Compound  System  Functional  Remark  Work function with the adsorbate [eV]
bare Ru(0001)  adsorbed product of the step GaMe3 → GaMe2* + Me*, coverage 0.99 per nm²  r2SCAN on r2SCAN+rVV10 geometries  the product may have lower forms  4.46
Ir(111), with a quarter layer of O in fcc hollows (2×2)  reacted dicobalt hexacarbonyl tert-butylacetylene (split into C10H10Co2O4 (on Ir), CO (on Ir and O) and CO2 (with O from the slab, with no bond to the surface)), coverage 0.98 per nm²  r2SCAN on r2SCAN+rVV10 geometries  other products may be lower  5.49